With r2SCAN+rVV10, we obtain for one Nb atom on free-standing monolayer 1H-WSe2 with two neighbouring Se vacancies in the upper face (where it lands from below) (remark: this method missed its lab check) a height relative to the layer mid-plane (negative below) of -2.61 Å. With RPBE at r2SCAN's lattice, we obtain for the complex formed by a native C interstitial and a substitutional Ge atom in C in Fd3̄m (Cs geometry, charge q = -1) (remark: the defect has a further local mode, which wasn't calculated) a smallest bond length r(C–C) in the defect center of 1.329 Å. Calculations on an ordered monolayer of the phosphonic acid C12H24F3O3P (R-PO(OH)2 → RPO3H* + ½ H2, R = 12,12,12-trifluorododecyl) on pristine (110) facet of Ta (4.35 molecules/nm², 1 per cell) with rev-vdW-DF2 (remark: this kind of calculation missed its lab check) yield a monolayer thickness (top atom of the uncoated surface to top atom of the molecules, excluding H) of 16.7 Å. Calculations on the reactant complex (RC) of the protolysis HfFI₃(g) + HF(g) → HfF₂I₂(g) + HI(g) (multiplicity = 1) with ωB97M-V//ωB97X-D3(BJ) (remark: not checked against measurements) yield a H − H(separated reactants) at 298 K of -31.4 kJ/mol. Calculations on the etch step (*Ge)(*Si)Ge(OH)2 + H2O(g) → (*Si)Ge(OH)3 + *GeH (H2O breaking the Ge-Ge back bond; once the site has reacted with 1 H2O) on Si₀.₅Ge₀.₅(100)(2×1) with two H per dimer (one on each atom) (at the Ge that loses its 2.44 Å bond, starting from O at 1.79 and 1.80 Å, Si at 2.40 Å and Ge at 2.44 Å, 1.22 nm² surface cell) with HSE06-D3(BJ)//r2SCAN+rVV10 (remark: not checked against measurements; one random arrangement of the alloy) yield an E_ads of the reactant (negative if bound) of -0.47 eV and an energy of the product state with respect to the non-interacting reactants of 0.38 eV. Calculations on an isolated [010] wire in vacuum, 0.57 nm in diameter, of PdSi in Pnma (wire stoichiometry Pd₃Si₃, 6 atoms in the 1D unit cell) with r2SCAN (remark: not checked against measurements) yield an excess energy with respect to bulk at 0 K of 1.087 eV/atom and an excess energy normalized by the nominal surface area at 0 K of 1.69 J m-2. Calculations on the polar Pca2₁ phase of Hf₀.₅Zr₀.₅O₂ with 6.25 cat.% Ca and 12.5 cat.% Ta (zero stress, one Hf₁₃Zr₁₃Ta₄Ca₂O₆₄ SQS supercell, coherent switching path through the t-phase) with LDA (remark: not checked against measurements; the tetragonal structure is distorted) yield an activation barrier for ferroelectric switching of 47.7 meV per formula unit, an E_reversed − E_initial (dopants fixed in place) of -13.5 meV per formula unit and a Ps = ΔP/2 along the c axis of 56.1 μC/cm2. Calculations on O solute at the Σ5(310)[001] STGB in bcc W (one impurity atom per 0.79 nm²) with r2SCAN (remark: only its sign was checked against measurements) yield a Rice-Wang change in work of separation per solute atom, solute left in its as-cleaved position (negative if embrittling) of -2.74 eV and a Δ(2γ_int), solute left at its as-cleaved site of -0.55 J m-2. With r2SCAN on HSE06 geometries, we obtain for the complex formed by Si replacing Ge and Ga replacing Ge in rutile GeO₂ (charge 0, spin 1/2, about Cs symmetry, nucleus: Si with 6 O at 1.74 to 1.84 Å, part of the defect, 1.84 Å from the atom with the most spin) a net spin within the atom's Voronoi cell of -0.009 electrons. With r2SCAN, we obtain for an O atom (bonded to 4 Zn; 3.21 Å from the defect) at an O vacancy holding one H (charge +1; as H on metal; the missing O was bonded to 4 Zn; nearest metals Zn at 1.9 Å, Zn at 1.9 Å, Zn at 2.4 Å, Zn at 3.1 Å and Zn at 3.2 Å) in amorphous In-Zn oxide (In:Zn = 1:2) (remark: such values missed their lab check; a learned potential made the glass; the sign means little, as η is near 1) a ¹⁷O quadrupolar coupling constant C_Q of 2.08 MHz and a quadrupolar asymmetry of 0.98. With r2SCAN, we obtain for an In atom (bonded to 5 O and 1 H; to 6 O without the defect; 2.37 Å from the defect) at an O vacancy holding two H (charge +2; as one H on metal and a hydroxyl; the missing O was bonded to 2 In and 2 Zn; nearest metals Zn at 1.9 Å, In at 2.2 Å, In at 2.5 Å, Zn at 2.6 Å and Ga at 3.3 Å) in amorphous indium gallium zinc oxide with an atomic ratio of In:Ga:Zn = 1:1:2 (remark: such values missed their lab check, which had only other elements; a learned potential made the glass) a QCC C_Q for In-115 of 143 MHz and a quadrupolar asymmetry of 0.64. With r2SCAN, we obtain for an O atom (bonded to 3 Ga; 3.29 Å from the defect) at an O vacancy (charge 0; the missing O was bonded to 3 Ga; nearest metals Ga at 1.6 Å, Ga at 1.7 Å, Ga at 1.8 Å, Ga at 3.2 Å and Ga at 3.4 Å) in amorphous Ga2O3 (remark: not checked against measurements; a learned potential made the glass; with the core hole its sign may differ) an initial-state O 1s binding energy relative to the average for oxygen in the defect-free film of 0.11 eV and an initial-state O 1s core-level shift (CLS) from the same atom's binding energy in the pristine structure of -0.23 eV.